Relaxed structures from a DFT study of Ru on Bi's site in BiSbTe3 (P2/m)

They can include metastable forms and reference structures, such as a clean host or a free molecule. Learned potentials proposed many of the starting structures, and made any amorphous part.

A periodic cell (Bi9RuSb10Te30, charge -1), relaxed in r2SCAN+rVV10 with forces of up to 0.14 eV/Å left:
50
Lattice="-7.5259 8.6777 0.0044 5.0161 4.3389 10.3884 2.5098 8.6777 -10.3928" pbc="T T T"
Sb 1.332 10.836 -8.41
Bi -2.494 13.049 -8.355
Te -3.604 15.507 -7.006
Te 0.121 8.669 -6.718
Te 0.12 13.011 -6.691
Te -1.216 6.505 -3.75
Te -1.213 10.855 -3.753
Te 2.44 8.68 -3.703
Te 2.507 12.978 -3.683
Te -5.085 13.059 -3.674
Te -1.224 15.136 -3.7
Sb 1.246 6.5 -1.996
Bi -2.519 8.675 -2.007
Sb 1.266 10.806 -1.982
Sb -6.306 10.863 -1.956
Bi -2.498 12.991 -2.014
Bi 5.042 12.978 -1.997
Bi -2.497 17.317 -1.995
Sb 1.278 15.141 -1.925
Te -0.005 4.336 -0.045
Te 0.007 8.687 0.007
Te 3.743 10.846 0.001
Te 0.013 13.012 -0.003
Te -3.749 15.19 0.003
Te 3.759 15.169 -0.027
Te 0.023 17.327 -0.005
Te -7.313 8.682 0.147
Te -3.888 6.728 0.18
Te -3.883 10.643 0.185
Ru -5.034 8.688 1.774
Bi 2.475 4.338 2.023
Sb -1.305 6.517 1.992
Sb -1.297 10.834 1.985
Sb 6.339 10.887 1.979
Sb -1.241 15.194 2.025
Bi 2.477 8.674 2.088
Bi 2.48 13.026 2.063
Te -2.849 8.668 3.31
Te 1.412 1.864 3.403
Te 5.145 8.678 3.703
Te -2.454 12.989 3.691
Te 1.151 6.501 3.793
Te 1.183 10.825 3.791
Te 1.206 15.214 3.79
Te 3.77 6.533 6.664
Te -0.125 8.682 6.708
Te -3.681 10.828 6.657
Te -0.099 13.026 6.717
Bi 2.477 8.685 8.349
Sb -1.264 10.847 8.416

A periodic cell (Bi9RuSb10Te30, charge +1, atomic moments summing to 1.6 μB), relaxed in r2SCAN+rVV10:
50
Lattice="-7.5259 8.6777 0.0044 5.0161 4.3389 10.3884 2.5098 8.6777 -10.3928" pbc="T T T"
Sb 1.323 10.818 -8.402
Bi -2.502 13.033 -8.373
Te -3.631 15.483 -6.984
Te 0.1 8.666 -6.708
Te 0.119 12.981 -6.704
Te -1.209 6.522 -3.753
Te -1.208 10.859 -3.755
Te 2.445 8.676 -3.715
Te -5.11 13.022 -3.656
Te 2.485 12.999 -3.697
Te -1.212 15.149 -3.725
Bi 5.006 12.978 -2.055
Sb 1.248 6.511 -1.988
Bi -2.492 8.682 -2.016
Sb -6.295 10.845 -1.964
Sb 1.256 10.8 -1.988
Bi -2.491 13.018 -2.039
Bi -2.502 17.333 -2.019
Sb 1.258 15.157 -1.918
Te -0.013 4.354 -0.011
Te 0.009 8.69 0.009
Te 3.754 10.854 0.001
Te 0.003 13.003 0.003
Te -3.748 15.194 0.007
Te 3.774 15.174 -0.009
Te 0.017 17.335 0.001
Te -3.887 6.727 0.182
Te -7.289 8.666 0.204
Te -3.901 10.639 0.186
Ru -5.05 8.668 1.777
Bi 2.502 4.337 2.019
Sb -1.293 6.492 2.001
Sb -1.293 10.853 2.003
Sb 6.295 10.88 1.999
Sb -1.234 15.211 2.025
Bi 2.477 8.674 2.078
Bi 2.468 13.027 2.059
Te -2.841 8.657 3.342
Te 1.412 1.862 3.44
Te 5.132 8.686 3.713
Te -2.444 12.998 3.702
Te 1.156 6.494 3.792
Te 1.151 10.826 3.779
Te 1.209 15.215 3.783
Te 3.787 6.54 6.634
Te -3.67 10.832 6.641
Te -0.11 8.694 6.717
Te -0.081 13.047 6.713
Bi 2.525 8.673 8.333
Sb -1.24 10.844 8.382

A periodic cell (Bi9RuSb10Te30, charge +3), relaxed in r2SCAN+rVV10 with forces of up to 0.20 eV/Å left:
50
Lattice="-7.5259 8.6777 0.0044 5.0161 4.3389 10.3884 2.5098 8.6777 -10.3928" pbc="T T T"
Te -4.788 17.359 -10.082
Sb 1.299 10.803 -8.386
Bi -2.511 13.024 -8.389
Te -3.656 15.463 -6.955
Te 0.088 8.677 -6.678
Te 0.114 12.958 -6.704
Te -1.18 6.534 -3.766
Te 2.454 8.67 -3.751
Te -1.194 10.876 -3.768
Te -1.218 15.152 -3.755
Te 2.485 13.008 -3.718
Te -5.116 12.97 -3.633
Bi 5.007 12.968 -2.102
Sb 1.244 6.517 -1.997
Bi -2.479 8.685 -2.024
Sb -6.291 10.821 -1.952
Sb 1.266 10.815 -2.009
Bi -2.485 13.016 -2.036
Bi -2.506 17.349 -2.042
Sb 1.232 15.168 -1.928
Te -0.008 4.325 0.001
Te 0.005 8.663 0.019
Te 3.761 10.866 0.008
Te 0.034 13.009 0.004
Te -3.734 15.219 0.001
Te 3.813 15.17 -0.002
Te 0.013 17.369 0.022
Te -3.896 6.732 0.178
Te -3.92 10.626 0.192
Ru -5.091 8.65 1.823
Bi 2.519 4.357 2.001
Sb -1.317 6.505 1.989
Sb -1.316 10.85 2.004
Sb 6.248 10.875 2.032
Sb -1.238 15.236 2.015
Bi 2.459 8.669 2.074
Bi 2.439 13.019 2.078
Te 1.43 1.868 3.437
Te -2.838 8.645 3.391
Te 5.126 8.683 3.73
Te -2.45 13.009 3.7
Te 1.137 6.488 3.79
Te 1.123 10.821 3.788
Te 1.2 15.233 3.79
Te 3.799 6.551 6.617
Te -3.659 10.831 6.564
Te -0.092 8.711 6.686
Te -0.052 13.068 6.672
Bi 2.55 8.677 8.342
Sb -1.215 10.849 8.274

A periodic cell (Bi9RuSb10Te30, atomic moments summing to 0.8 μB), relaxed in r2SCAN+rVV10 with forces of up to 0.19 eV/Å left:
50
Lattice="-7.5259 8.6777 0.0044 5.0161 4.3389 10.3884 2.5098 8.6777 -10.3928" pbc="T T T"
Sb 1.32 10.821 -8.419
Bi -2.492 13.039 -8.371
Te -3.626 15.495 -6.991
Te 0.104 8.669 -6.711
Te 0.116 13.009 -6.689
Te -1.208 6.507 -3.763
Te -1.201 10.858 -3.775
Te 2.443 8.678 -3.73
Te -5.091 13.031 -3.686
Te 2.491 12.989 -3.711
Te -1.218 15.16 -3.744
Bi -2.483 13.02 -2.054
Sb 1.248 6.499 -2.003
Bi -2.506 8.675 -2.02
Sb 1.253 10.796 -1.994
Sb -6.304 10.855 -1.958
Bi 5.023 12.968 -2.048
Bi -2.498 17.328 -2.012
Sb 1.275 15.15 -1.922
Te 0.001 4.34 -0.037
Te 0.014 8.689 -0.004
Te 3.737 10.854 -0.006
Te 0.003 13.009 -0.004
Te -3.746 15.193 -0.003
Te 3.759 15.162 -0.035
Te 0.016 17.335 -0.009
Te -3.885 6.722 0.164
Te -7.299 8.683 0.172
Te -3.891 10.644 0.176
Ru -5.017 8.678 1.789
Bi 2.492 4.34 2.012
Sb -1.3 6.5 1.993
Sb -1.293 10.856 1.987
Sb 6.304 10.892 1.97
Sb -1.237 15.203 2.016
Bi 2.473 8.669 2.07
Bi 2.472 13.032 2.06
Te 1.406 1.859 3.415
Te -2.831 8.661 3.356
Te 5.144 8.696 3.699
Te -2.442 12.999 3.699
Te 1.151 6.498 3.801
Te 1.158 10.819 3.781
Te 1.201 15.22 3.791
Te 3.783 6.536 6.637
Te -3.674 10.821 6.624
Te -0.119 8.692 6.712
Te -0.09 13.027 6.72
Bi 2.504 8.676 8.34
Sb -1.267 10.842 8.417

A periodic cell (Bi9RuSb10Te30, charge +2, atomic moments summing to 0.9 μB), relaxed in r2SCAN+rVV10 with forces of up to 0.19 eV/Å left:
50
Lattice="-7.5259 8.6777 0.0044 5.0161 4.3389 10.3884 2.5098 8.6777 -10.3928" pbc="T T T"
Sb 1.308 10.806 -8.396
Bi -2.511 13.024 -8.378
Te -3.658 15.477 -6.967
Te 0.09 8.671 -6.686
Te 0.119 12.979 -6.704
Te -1.2 6.529 -3.762
Te -1.197 10.866 -3.769
Te -1.216 15.158 -3.755
Te 2.45 8.672 -3.746
Te -5.115 12.991 -3.66
Te 2.482 13.002 -3.715
Bi 5.006 12.971 -2.093
Sb 1.251 6.503 -1.997
Bi -2.478 8.687 -2.021
Sb -6.294 10.834 -1.956
Sb 1.261 10.792 -1.996
Bi -2.482 13.025 -2.046
Bi -2.501 17.339 -2.036
Sb 1.253 15.16 -1.916
Te -0.001 4.353 -0.002
Te 0.016 8.688 0.007
Te 3.747 10.858 -0.002
Te 0.007 13.009 0.002
Te -3.74 15.201 0.005
Te 3.775 15.168 -0.016
Te 0.01 17.347 0
Te -3.884 6.721 0.178
Te -7.287 8.659 0.236
Te -3.906 10.642 0.19
Ru -5.045 8.657 1.803
Bi 2.513 4.343 2.021
Sb -1.294 6.497 2.006
Sb -1.299 10.858 2.005
Sb 6.27 10.884 2.006
Sb -1.236 15.219 2.026
Bi 2.474 8.674 2.08
Bi 2.456 13.023 2.071
Te 1.409 1.854 3.449
Te -2.837 8.655 3.388
Te 5.131 8.689 3.729
Te -2.434 13.004 3.713
Te 1.15 6.493 3.812
Te 1.137 10.816 3.79
Te 1.199 15.216 3.796
Te 3.797 6.549 6.612
Te -3.653 10.829 6.602
Te -0.105 8.716 6.718
Te -0.072 13.049 6.711
Bi 2.538 8.67 8.335
Sb -1.238 10.851 8.374

A periodic cell (Bi9RuSb10Te30, charge +2, atomic moments summing to 2.3 μB), relaxed in r2SCAN+rVV10 with forces of up to 0.23 eV/Å left:
50
Lattice="-7.5259 8.6777 0.0044 5.0161 4.3389 10.3884 2.5098 8.6777 -10.3928" pbc="T T T"
Sb 1.315 10.82 -8.4
Bi -2.503 13.028 -8.38
Te -3.636 15.499 -6.95
Te 0.106 8.674 -6.697
Te 0.119 12.99 -6.706
Te -1.208 6.524 -3.751
Te -1.201 10.845 -3.761
Te 2.459 8.668 -3.729
Te -5.11 13.016 -3.656
Te 2.474 13.001 -3.708
Te -1.206 15.145 -3.735
Bi 4.998 12.964 -2.069
Sb 1.245 6.51 -1.976
Bi -2.484 8.68 -2.032
Sb -6.289 10.84 -1.986
Sb 1.261 10.801 -1.993
Bi -2.476 13.021 -2.044
Bi -2.499 17.338 -2.017
Sb 1.247 15.16 -1.914
Te -0.011 4.351 -0.008
Te 0.006 8.684 0.012
Te 3.757 10.853 0.005
Te 0.006 12.992 0.014
Te -3.751 15.184 0.024
Te 3.773 15.164 0.015
Te 0.016 17.344 0.01
Te -3.903 6.715 0.16
Te -7.292 8.677 0.224
Te -3.902 10.641 0.177
Ru -5.037 8.676 1.776
Bi 2.517 4.351 2.016
Sb -1.297 6.503 1.979
Sb -1.294 10.856 2.003
Sb 6.291 10.881 2
Sb -1.229 15.219 2.028
Bi 2.479 8.683 2.071
Bi 2.47 13.018 2.067
Te 1.412 1.86 3.448
Te -2.839 8.661 3.402
Te 5.14 8.699 3.719
Te -2.448 13 3.708
Te 1.153 6.504 3.772
Te 1.142 10.818 3.789
Te 1.213 15.221 3.787
Te 3.795 6.533 6.633
Te -3.684 10.818 6.616
Te -0.125 8.685 6.715
Te -0.086 13.051 6.69
Bi 2.528 8.659 8.342
Sb -1.249 10.852 8.355

A periodic cell (Bi19RuSb20Te60, atomic moments summing to 0.8 μB), relaxed in r2SCAN+rVV10 with forces of up to 0.14 eV/Å left:
100
Lattice="10.0357 4.3389 -10.3972 -2.5098 13.0166 10.3928 12.5419 4.3389 10.384" pbc="T T T"
Te 11.424 6.173 -6.993
Te 7.628 4.327 -6.706
Te 13.881 6.519 -3.752
Te 9.982 4.353 -3.695
Te 6.314 6.474 -3.715
Te 9.984 8.669 -3.689
Bi 5.025 4.328 -2.005
Sb 8.779 6.485 -1.975
Sb 16.296 6.514 -1.966
Bi 12.546 8.673 -2.015
Sb 8.764 10.837 -1.988
Te 7.522 4.348 0.004
Te 3.765 6.512 -0.001
Te 11.271 6.509 0.019
Te 7.534 8.683 -0.003
Te 15.057 8.691 0.021
Te 11.294 10.845 -0.017
Te 18.819 10.868 0.014
Te 7.518 13.009 -0.027
Te 3.635 1.979 0.171
Te 11.154 15.4 0.171
Te 7.763 17.366 0.167
Ru 10.035 17.367 1.751
Bi 2.492 4.322 2.021
Sb 6.28 6.513 1.999
Sb 13.803 6.507 1.992
Bi 2.484 8.667 2.046
Bi 10.014 8.696 2.041
Bi 17.562 8.678 2.041
Sb 21.379 10.825 1.964
Sb 6.282 10.86 1.998
Sb 13.804 10.851 1.999
Bi 10.017 13.038 2.002
Sb 6.322 15.22 1.971
Sb 13.747 15.194 1.977
Bi 9.998 4.323 2.052
Bi 17.555 13.043 2.066
Te 12.184 17.349 3.344
Te 8.913 15.514 3.369
Te 5.074 4.328 3.679
Te 16.239 6.503 3.746
Te 5.079 8.677 3.69
Te 12.607 8.673 3.691
Te 5.122 13.03 3.684
Te 12.59 13.028 3.677
Te 20.179 12.98 3.696
Te 1.169 6.489 3.776
Te 8.706 6.512 3.759
Te 16.235 10.844 3.752
Te 8.698 10.877 3.76
Te 16.185 15.213 3.76
Te 11.355 10.868 6.643
Te 11.348 15.207 6.641
Te 18.875 15.18 6.629
Te 11.356 6.525 6.67
Te 3.827 6.556 6.701
Te -0.075 8.72 6.736
Te 7.451 8.703 6.724
Te 14.987 8.683 6.732
Te 3.823 10.874 6.657
Te 14.979 13.029 6.708
Te 7.466 13.063 6.704
Te 3.818 15.191 6.664
Te 14.944 17.378 6.702
Te 7.487 4.38 6.766
Bi 10.057 4.349 8.388
Sb 13.777 6.517 8.422
Bi 2.513 8.698 8.372
Bi 10.04 8.705 8.378
Sb -1.26 10.865 8.433
Sb 6.254 10.882 8.406
Sb 13.778 10.861 8.41
Bi 2.506 13.023 8.391
Bi 10.041 13.032 8.364
Bi 17.561 13.013 8.379
Sb 6.267 15.198 8.408
Sb 13.769 15.192 8.394
Bi 17.557 17.345 8.351
Bi 10.048 17.373 8.358
Sb 6.281 6.554 8.475
Te 5.011 8.709 10.408
Te 12.534 8.686 10.389
Te 8.773 10.861 10.402
Te 5.015 13.033 10.39
Te 12.534 13.015 10.396
Te 8.774 15.197 10.397
Te 16.297 15.184 10.387
Te 12.547 17.361 10.403
Te 16.3 19.525 10.374
Sb 11.297 10.848 12.404
Bi 7.491 13.028 12.432
Sb 3.707 15.169 12.37
Sb 11.295 15.189 12.383
Bi 15.06 17.363 12.425
Te 10.091 13.013 14.082
Te 13.728 15.188 14.137
Te 10.095 17.346 14.078
Te 6.153 15.16 14.159
Te 8.858 15.209 17.066
Te 12.478 17.379 17.108

A periodic cell (Bi19RuSb20Te60, charge +2, atomic moments summing to 2.2 μB), relaxed in r2SCAN+rVV10:
100
Lattice="10.0357 4.3389 -10.3972 -2.5098 13.0166 10.3928 12.5419 4.3389 10.384" pbc="T T T"
Te 11.418 6.183 -7.023
Te 7.615 4.321 -6.722
Te 13.882 6.507 -3.772
Te 9.982 4.337 -3.722
Te 6.312 6.461 -3.738
Te 9.976 8.666 -3.712
Bi 5.041 4.322 -2.038
Sb 8.786 6.491 -2.011
Sb 16.285 6.484 -1.986
Bi 12.546 8.662 -2.038
Sb 8.754 10.834 -2.005
Te 7.509 4.333 -0.006
Te 3.768 6.5 -0.008
Te 11.274 6.5 -0.003
Te 7.532 8.673 -0.025
Te 15.052 8.686 -0.001
Te 11.291 10.846 -0.039
Te 18.816 10.85 -0.005
Te 7.522 13.008 -0.045
Te 11.158 15.413 0.138
Te 3.612 1.963 0.159
Te 7.775 17.356 0.171
Ru 10 17.36 1.728
Sb 21.351 10.822 1.947
Bi 2.515 4.338 2
Bi 10.008 4.32 2.025
Sb 6.294 6.517 1.981
Sb 13.808 6.504 1.99
Bi 2.501 8.671 2.035
Bi 10.029 8.688 2.021
Bi 17.546 8.676 2.026
Sb 13.805 10.845 1.986
Sb 6.297 10.859 1.978
Bi 10.033 13.03 1.973
Bi 17.549 13.034 2.041
Sb 6.303 15.219 1.96
Sb 13.754 15.196 1.963
Te 12.194 17.354 3.326
Te 8.907 15.497 3.367
Te 5.082 4.336 3.661
Te 8.721 6.513 3.737
Te 16.235 6.496 3.739
Te 5.101 8.686 3.672
Te 12.609 8.672 3.671
Te 16.23 10.84 3.738
Te 8.719 10.885 3.733
Te 5.133 13.043 3.659
Te 12.584 13.028 3.654
Te 20.186 12.966 3.674
Te 16.182 15.208 3.74
Te 1.179 6.482 3.758
Te 11.359 6.518 6.648
Te 3.827 10.858 6.634
Te 11.355 10.863 6.633
Te 3.835 15.196 6.631
Te 11.35 15.198 6.618
Te 18.868 15.172 6.604
Te 7.465 4.369 6.735
Te 3.823 6.552 6.679
Te -0.073 8.711 6.706
Te 7.455 8.696 6.71
Te 14.979 8.655 6.728
Te 14.97 12.996 6.693
Te 7.474 13.051 6.68
Te 14.949 17.358 6.683
Bi 10.012 4.339 8.33
Bi 2.514 8.681 8.349
Bi 2.523 13.021 8.337
Bi 10.044 13.03 8.347
Bi 17.552 17.335 8.333
Bi 10.044 17.351 8.337
Sb 13.782 6.509 8.38
Bi 10.039 8.704 8.359
Sb -1.267 10.844 8.392
Sb 6.268 10.873 8.381
Sb 13.767 10.851 8.412
Bi 17.557 13.012 8.35
Sb 6.268 15.178 8.384
Sb 13.774 15.173 8.374
Sb 6.269 6.552 8.463
Te 5.007 8.702 10.381
Te 12.531 8.666 10.386
Te 8.778 10.852 10.383
Te 5 13.031 10.372
Te 12.542 13.003 10.389
Te 8.78 15.187 10.384
Te 16.302 15.174 10.37
Te 12.552 17.353 10.382
Te 16.313 19.526 10.366
Sb 3.716 15.185 12.343
Sb 11.303 10.845 12.383
Bi 7.494 13.018 12.408
Sb 11.293 15.18 12.381
Bi 15.048 17.36 12.41
Te 10.084 13.006 14.07
Te 6.134 15.151 14.124
Te 13.73 15.186 14.128
Te 10.089 17.337 14.067
Te 8.851 15.198 17.037
Te 12.465 17.359 17.08

A periodic cell (Bi19RuSb20Te60, charge +1, atomic moments summing to 1.5 μB), relaxed in r2SCAN+rVV10:
100
Lattice="10.0357 4.3389 -10.3972 -2.5098 13.0166 10.3928 12.5419 4.3389 10.384" pbc="T T T"
Te 11.419 6.168 -7.01
Te 7.613 4.32 -6.722
Te 13.875 6.509 -3.763
Te 9.965 4.346 -3.702
Te 6.308 6.472 -3.732
Te 9.971 8.66 -3.702
Bi 5.031 4.327 -2.017
Sb 8.776 6.492 -1.993
Sb 16.282 6.491 -1.983
Bi 12.545 8.667 -2.03
Sb 8.754 10.833 -2.002
Te 7.51 4.336 0.009
Te 3.761 6.509 -0.003
Te 11.27 6.505 0.005
Te 7.526 8.68 -0.012
Te 15.047 8.686 0.003
Te 11.287 10.842 -0.036
Te 7.521 13.005 -0.041
Te 11.157 15.398 0.147
Te 3.623 1.97 0.154
Te 7.777 17.359 0.17
Ru 10.018 17.354 1.71
Bi 2.49 4.324 2.012
Bi 10.003 4.328 2.04
Sb 6.277 6.516 1.99
Sb 13.803 6.512 1.984
Bi 2.49 8.67 2.038
Bi 10.015 8.694 2.03
Bi 17.545 8.676 2.023
Sb 13.799 10.848 1.985
Sb 21.364 10.823 1.961
Sb 6.291 10.859 1.98
Bi 10.016 13.034 1.987
Bi 17.548 13.026 2.04
Sb 6.305 15.209 1.964
Sb 13.746 15.19 1.963
Te 12.181 17.351 3.331
Te 8.897 15.506 3.363
Te 5.073 4.323 3.667
Te 8.708 6.511 3.749
Te 16.232 6.502 3.739
Te 5.087 8.685 3.679
Te 12.609 8.676 3.676
Te 16.228 10.839 3.739
Te 8.704 10.878 3.746
Te 5.123 13.039 3.66
Te 12.587 13.023 3.663
Te 20.174 12.962 3.673
Te 16.179 15.191 3.734
Te 1.174 6.487 3.764
Te 3.83 10.866 6.631
Te 11.354 10.868 6.633
Te 3.821 15.191 6.644
Te 11.348 15.202 6.63
Te 18.863 15.169 6.612
Te 7.455 4.373 6.725
Te 3.826 6.538 6.671
Te 11.366 6.523 6.656
Te -0.082 8.716 6.715
Te 7.456 8.691 6.711
Te 14.977 8.665 6.727
Te 14.97 13.011 6.697
Te 7.465 13.063 6.689
Te 14.947 17.369 6.692
Bi 10.017 4.339 8.341
Bi 2.522 8.684 8.34
Bi 10.04 13.031 8.349
Bi 17.554 17.336 8.339
Bi 10.035 17.356 8.348
Sb 13.782 6.511 8.397
Bi 10.041 8.704 8.366
Sb -1.257 10.855 8.408
Sb 6.263 10.872 8.384
Sb 13.768 10.856 8.413
Bi 2.516 13.019 8.364
Bi 17.549 13.011 8.365
Sb 6.26 15.187 8.399
Sb 13.771 15.181 8.383
Sb 6.275 6.547 8.461
Te 8.777 6.521 10.393
Te 5.009 8.706 10.386
Te 12.53 8.676 10.384
Te 8.77 10.852 10.386
Te 5.006 13.018 10.375
Te 12.537 13.01 10.391
Te 8.77 15.189 10.391
Te 16.296 15.183 10.376
Te 12.547 17.356 10.387
Te 16.306 19.524 10.367
Sb 3.707 15.178 12.343
Sb 11.302 10.841 12.389
Bi 7.485 13.012 12.412
Sb 11.289 15.182 12.379
Bi 15.046 17.364 12.409
Te 10.081 13.001 14.067
Te 6.131 15.152 14.121
Te 13.727 15.189 14.127
Te 10.09 17.342 14.069
Te 8.861 15.202 17.051
Te 12.47 17.375 17.088

A periodic cell (Bi19RuSb20Te60, charge -1), relaxed in r2SCAN+rVV10:
100
Lattice="10.0357 4.3389 -10.3972 -2.5098 13.0166 10.3928 12.5419 4.3389 10.384" pbc="T T T"
Te 11.428 6.162 -7.011
Te 7.623 4.331 -6.722
Te 13.87 6.507 -3.771
Te 9.979 4.337 -3.708
Te 6.307 6.448 -3.72
Te 9.974 8.626 -3.711
Bi 5.01 4.303 -2.003
Sb 8.768 6.472 -1.976
Sb 16.307 6.509 -1.988
Bi 12.546 8.67 -2.039
Sb 8.767 10.818 -2.019
Te 7.52 4.339 -0.009
Te 3.764 6.505 -0.008
Te 11.277 6.501 0.011
Te 7.526 8.672 -0.007
Te 15.049 8.678 0
Te 11.291 10.838 -0.031
Te 7.514 12.997 -0.039
Te 3.641 1.967 0.16
Te 11.161 15.404 0.158
Te 7.754 17.355 0.153
Ru 10.018 17.354 1.746
Bi 2.491 4.303 2.024
Bi 9.99 4.31 2.047
Sb 6.275 6.496 1.999
Sb 13.805 6.504 1.989
Bi 2.483 8.653 2.046
Bi 10.013 8.696 2.031
Bi 17.56 8.672 2.016
Sb 21.388 10.812 1.968
Sb 6.285 10.857 2.005
Sb 13.804 10.857 1.982
Bi 10.021 13.044 1.989
Sb 6.338 15.213 1.963
Sb 13.744 15.221 1.97
Bi 17.548 13.036 2.051
Te 12.17 17.355 3.326
Te 8.924 15.522 3.366
Te 5.071 4.324 3.689
Te 16.244 6.511 3.744
Te 5.081 8.679 3.692
Te 12.609 8.693 3.682
Te 16.232 10.846 3.743
Te 5.129 13.037 3.698
Te 12.591 13.045 3.663
Te 20.165 12.995 3.703
Te 1.168 6.476 3.781
Te 8.705 6.514 3.756
Te 8.702 10.887 3.761
Te 16.191 15.218 3.765
Te 11.357 10.849 6.633
Te 3.825 10.851 6.641
Te 3.823 15.182 6.648
Te 11.351 15.19 6.623
Te 18.875 15.159 6.611
Te 7.501 4.339 6.737
Te 3.806 6.542 6.668
Te 11.359 6.497 6.655
Te -0.067 8.684 6.717
Te 7.452 8.674 6.702
Te 14.983 8.66 6.716
Te 7.475 13.045 6.681
Te 14.978 13.009 6.691
Te 14.94 17.346 6.674
Bi 17.558 17.337 8.327
Bi 10.052 17.369 8.347
Bi 10.058 4.338 8.379
Sb 13.781 6.497 8.424
Bi 2.515 8.69 8.362
Bi 10.039 8.69 8.363
Sb -1.265 10.849 8.43
Sb 13.781 10.842 8.4
Sb 6.264 10.862 8.387
Bi 2.505 13.013 8.381
Bi 10.046 13.031 8.357
Bi 17.558 13.001 8.367
Sb 6.265 15.193 8.389
Sb 13.773 15.182 8.382
Sb 6.275 6.545 8.471
Te 8.76 6.52 10.38
Te 5.029 8.688 10.375
Te 12.535 8.682 10.378
Te 8.774 10.852 10.391
Te 5.019 13.023 10.375
Te 12.537 13.009 10.395
Te 8.777 15.189 10.394
Te 16.296 15.175 10.386
Te 12.546 17.354 10.398
Te 16.291 19.517 10.357
Sb 11.293 10.832 12.413
Bi 7.486 13.017 12.439
Sb 3.705 15.152 12.371
Sb 11.294 15.182 12.382
Bi 15.066 17.355 12.423
Te 10.092 13.02 14.089
Te 13.73 15.189 14.141
Te 10.092 17.355 14.078
Te 6.154 15.154 14.167
Te 8.848 15.192 17.044
Te 12.466 17.354 17.099

A periodic cell (Bi9RuSb10Te30, charge +3), relaxed in HSE06 with forces of up to 0.14 eV/Å left:
50
Lattice="-7.5259 8.6777 0.0044 5.0161 4.3389 10.3884 2.5098 8.6777 -10.3928" pbc="T T T"
Te -4.779 17.357 -10.078
Sb 1.313 10.794 -8.408
Bi -2.518 13.04 -8.404
Te -3.641 15.48 -7.007
Te 0.132 12.949 -6.754
Te 0.11 8.679 -6.721
Te -1.163 6.539 -3.728
Te 2.445 8.658 -3.7
Te -1.171 10.873 -3.733
Te 2.475 13.012 -3.691
Te -1.208 15.127 -3.697
Te -5.134 12.94 -3.573
Bi 4.984 12.969 -2.099
Sb 1.237 6.517 -1.959
Bi -2.478 8.678 -2.023
Sb 1.271 10.804 -2.008
Bi -2.48 13.006 -2.026
Bi -2.518 17.346 -2.011
Sb -6.282 10.82 -1.926
Sb 1.222 15.163 -1.904
Te -0.013 4.322 -0.012
Te 0.008 8.664 0.004
Te 3.786 10.858 0.006
Te 0.047 13.022 -0.002
Te -3.733 15.213 -0.001
Te 3.832 15.167 0.003
Te 0.024 17.351 0.019
Te -3.914 6.763 0.189
Te -3.933 10.611 0.208
Ru -5.126 8.69 1.773
Bi 2.5 4.349 2.001
Sb -1.328 6.523 1.977
Sb -1.327 10.859 2.026
Sb 6.266 10.875 2.031
Sb -1.232 15.232 1.999
Bi 2.446 8.664 2.063
Bi 2.431 13.028 2.059
Te -2.857 8.659 3.321
Te 1.419 1.869 3.403
Te 5.14 8.691 3.686
Te -2.464 13 3.674
Te 1.121 6.501 3.765
Te 1.117 10.826 3.755
Te 1.192 15.222 3.75
Te -3.655 10.827 6.612
Te 3.832 6.546 6.658
Te -0.085 8.724 6.719
Te -0.068 13.073 6.698
Bi 2.561 8.668 8.343
Sb -1.206 10.852 8.267

A periodic cell (Bi9RuSb10Te30, charge +2, net moment 3 μB), relaxed in HSE06 with forces of up to 0.15 eV/Å left:
50
Lattice="-7.5259 8.6777 0.0044 5.0161 4.3389 10.3884 2.5098 8.6777 -10.3928" pbc="T T T"
Sb 1.328 10.825 -8.403
Bi -2.501 13.035 -8.388
Te -3.626 15.528 -7.029
Te 0.122 8.675 -6.736
Te 0.13 12.989 -6.737
Te -1.197 6.523 -3.718
Te 2.44 8.662 -3.676
Te -1.192 10.845 -3.723
Te 2.469 13.014 -3.662
Te -1.204 15.125 -3.676
Te -5.13 12.989 -3.609
Bi 4.987 12.965 -2.058
Sb 1.244 6.5 -1.964
Bi -2.482 8.676 -2.032
Sb -6.28 10.829 -1.976
Sb 1.262 10.794 -1.985
Bi -2.478 13.012 -2.029
Bi -2.506 17.334 -2.002
Sb 1.248 15.165 -1.894
Te -0.015 4.347 -0.011
Te 0.001 8.682 0.007
Te 3.767 10.851 -0.002
Te 0.011 12.994 0.009
Te -3.758 15.175 0.024
Te 3.769 15.178 0.016
Te 0.025 17.336 0.01
Te -3.914 6.73 0.171
Te -7.274 8.688 0.239
Te -3.915 10.626 0.191
Ru -5.039 8.683 1.725
Bi 2.506 4.345 2.011
Sb -1.312 6.512 1.981
Sb -1.307 10.855 2.012
Sb 6.303 10.895 2.001
Bi 2.468 13.025 2.047
Sb -1.232 15.218 2.02
Bi 2.472 8.687 2.058
Te -2.854 8.666 3.329
Te 1.414 1.828 3.385
Te 1.147 6.511 3.735
Te 5.148 8.701 3.677
Te -2.454 12.999 3.679
Te 1.204 15.212 3.745
Te 1.139 10.823 3.752
Te 3.81 6.542 6.677
Te -3.677 10.824 6.666
Te -0.091 13.052 6.71
Te -0.111 8.7 6.765
Bi 2.539 8.66 8.356
Sb -1.24 10.852 8.359
